With PBEsol, we obtain for AuNiP (P4/nmm) a cell volume per atom of 14.0 A^3/atom.